Calculated properties

BaCu4As2 (R-3m) by WC (remark: doubtful: it includes the strain energy of another functional's geometry) → formation energy -0.34 eV/atom
Hg4ZnSe2Te3 (R3m), (11-20)-oriented surface, 6.6 Å thick film by HSE06 → calculated smallest direct gap 1.553 eV
NbAu4 (I4/mmm) by r²SCAN+SOC → density of states within about 0.2 eV of the Fermi level 0.478 states/eV per atom
TiFe3C (Pm-3m), neutral C-site vacancy, 35-atom supercell by PBEsol → density of states within about 0.4 eV of the Fermi level 0.925 states/eV per atom
Mg2Cd2STe3 (Cm), (010)-oriented surface, 6.7 Å thick film by HISS (remark: doubtful: it includes the strain energy of another functional's geometry) → surface energy 0.37 J/m2
Ti5TaIn4 (P4/mmm) by r²SCAN+D3(BJ)-ATM → density of states within about 0.2 eV of the Fermi level 0.838 states/eV per atom
CdZn3S3Se (Pma2), neutral Zn-site vacancy (next to 3 S and 1 Se), supercell size: 32 atoms, reference: pure elements by r²SCAN+rVV10 → formation energy 4.23 eV
FeCo5Pt6 (P4/mmm), Mn-for-Co substitution (site 2 of 3), doped with 20% manganese by AM05 → density of states within about 0.4 eV of the Fermi level 1.090 states/eV per atom, spin polarisation near the Fermi level -47.33 %, net spin moment of the cell 16.49 μB, largest spin moment on one atom 3.467 μB
Ag2Ga2STe3 (C2), neutral antisite S on the Te sublattice (site 1 of 2), 32-atom supercell by r²SCANh → calculated widest gap near the Fermi level 1.440 eV, calculated gap between filled and empty levels 1.440 eV
HfCrFeAl (F-43m), neutral antisite Al on the Hf sublattice, 32-atom supercell by PBEsol → net spin moment of the cell 23.05 μB, largest spin moment on one atom 2.519 μB
Nb2Mo (I4/mmm) by PBEsol → volume 16.7 Å³/atom
ZrPdAg (I4mm), (100)-oriented surface, 8.7 Å thick film by rev-vdW-DF2 (remark: doubtful: it includes the strain energy of another functional's geometry) → surface energy 2.12 J/m2
HfSn3S7Te (P3m1), In-for-Hf substitution, 1 in every 4 substituted by optB86b-vdW → density of states within about 0.4 eV of the Fermi level 0.234 states/eV per atom
Lu2Ni2In (P4/mbm), (100) surface, 10.8 Å film by r²SCAN+SOC (remark: doubtful) → density of states within about 0.2 eV of the Fermi level 0.612 states/eV per atom
InGa2AsSb2 (Imm2) by HSE06 → calculated widest gap near the Fermi level 0.654 eV, calculated gap between filled and empty levels 0.654 eV
Y4InS2 (P21/m), neutral S interstitial, 28-atom cell, from the pure elements by SevenNet-0 (machine-learned potential) → formation energy -2.88 eV
SrCaAu2Ga2 (P-3m1), (11-20)-oriented surface, 4.6 Å thick film by r2SCAN → work function 3.29 eV
IrSiTe (P21/c) by r2SCAN → hole mass (harmonic mean over directions) 0.358 m_e
Cu3Sn2Bi (P63/mmc) by r2SCAN → density of states within about 0.4 eV of the Fermi level 0.385 states/eV per atom
PdNi4Cu4 (I4/mmm), (110)-oriented surface, 10.7 Å thick film by MS-B86bl → net magnetic moment 0.33 μB/atom
Ti2RhC (R-3m), N-for-C substitution, 1 in every 7 substituted by r²SCAN+SOC → density of states within about 0.4 eV of the Fermi level 0.613 states/eV per atom
LaIrSn (P31m) by r²SCAN+SOC → density of states within about 0.4 eV of the Fermi level 0.544 states/eV per atom
LaScC (Pmmn), Y substituting for La, 1 in 12 by AM05 → density of states within about 0.4 eV of the Fermi level 0.960 states/eV per atom
SrLaAu3 (Cmcm), (001)-oriented surface, 9.1 Å thick film by HSE06 (remark: doubtful: it includes the strain energy of another functional's geometry) → surface energy 0.81 J/m2
CuAsSe2, (100) surface slab, slab thickness of about 8 Å, indexed in the ordered cell, As atoms nearest the surface replaced with P by LDA → electron affinity 4.93 eV
YRe4Si2 (P42/mnm), (001)-oriented surface, 4.1 Å thick film by HSE06 → calculated band gap 0.00 eV
Pd2Co8Ni (C2/m) by PBEsol → volume 11.3 Å³/atom
Cu2SnP2 (P-3m1), (10-11)-oriented surface, 11.8 Å thick film by r2SCAN → work function 4.53 eV
Mg5VO6 (C2/m), (010)-oriented surface, 13.4 Å thick film by r²SCAN+D3(BJ)-ATM → largest spin moment on one atom 2.373 μB
cubic PdSe2, Y-for-Pd substitution, 1 in every 8 substituted by MS0 → density of states within about 0.4 eV of the Fermi level 0.533 states/eV per atom
T′-La4Ni3O8 by optB88-vdW → density of states within about 0.4 eV of the Fermi level 0.292 states/eV per atom
Y6MnSn2 (P-62m), (10-10)-oriented surface, 7.0 Å thick film by optB88-vdW → density of states within about 0.2 eV of the Fermi level 0.859 states/eV per atom, spin polarisation near the Fermi level -21.74 %, largest spin moment on one atom 2.781 μB